Calculated properties

## MnP-type PtGe in Pnma, (100) surface plane, 8.7-Å-thick slab
DFT-PBEsol results
density of states within about 0.2 eV of the Fermi level: 0.451 states/eV per atom

## B27 TiSi, (001) surface plane, 12.4-Å-thick slab
DFT-PBEsol results
density of states within about 0.2 eV of the Fermi level: 0.782 states/eV per atom

## RuCo$_{4}$ in C2/m, (001) surface plane, 5.3-Å-thick slab
DFT-PBEsol results
density of states within about 0.2 eV of the Fermi level: 1.552 states/eV per atom
spin polarisation near the Fermi level: -21.73 %
largest spin moment on one atom: 1.550 μB

## LiBi$_{2}$ in Cmcm, (010) surface plane, 22.9-Å-thick slab
DFT-PBEsol results
density of states within about 0.2 eV of the Fermi level: 0.366 states/eV per atom

## Nb$_{2}$CN in Imm2, (100) surface plane, 8.9-Å-thick slab
DFT-PBEsol results
density of states within about 0.2 eV of the Fermi level: 0.631 states/eV per atom

## Ag in C2/m, (100) surface, 8.8 Å film
DFT-PBEsol results
density of states within about 0.2 eV of the Fermi level: 0.338 states/eV per atom

## SrCaNi$_{4}$As$_{4}$ in C2/m, (010) surface plane, 6.1-Å-thick slab
WC results
density of states within about 0.2 eV of the Fermi level: 0.610 states/eV per atom

## TiTaCAl in R3m, (11$\bar{2}$0) surface plane, 7.7-Å-thick slab
DFT-PBE results
density of states within about 0.2 eV of the Fermi level: 0.613 states/eV per atom

## AuZnGa, (10$\bar{1}$0) surface slab, about 12 Å thick, orientation given in the ordered crystal's axes, with mercury in place of the outermost gold
vdW-DF2 results
density of states within about 0.2 eV of the Fermi level: 0.338 states/eV per atom

## Li2PtSb in F-43m, (110) surface, 18.0 Å film
DFT-r2SCAN results
density of states within about 0.2 eV of the Fermi level: 0.297 states/eV per atom

## Th$_{2}$Al, (101) surface slab, about 9 Å thick, with gold in place of the outermost aluminum
DFT-r2SCAN results
remark: doubtful
density of states within about 0.2 eV of the Fermi level: 1.176 states/eV per atom

## IrCoGeSi in P2$_{1}$
DFT-PBEsol results
remark: doubtful
density of states within about 0.2 eV of the Fermi level: 0.256 states/eV per atom

## rock-salt LaAs in Fm-3m
DFT-PBE results
remark: doubtful
density of states within about 0.2 eV of the Fermi level: 0.091 states/eV per atom

## HfNi2Sb in P63/mmc, (10-10) surface, 10.8 Å film
DFT-PBEsol results
density of states within about 0.2 eV of the Fermi level: 0.712 states/eV per atom

## C54 TiSi$_{2}$ in Fddd, (001) surface plane, 10.6-Å-thick slab
DFT (LDA) results
density of states within about 0.2 eV of the Fermi level: 0.569 states/eV per atom

## ordered RuP$_{0.5}$As$_{0.5}$ in Pmn2$_{1}$
PW91 results
density of states within about 0.2 eV of the Fermi level: 0.583 states/eV per atom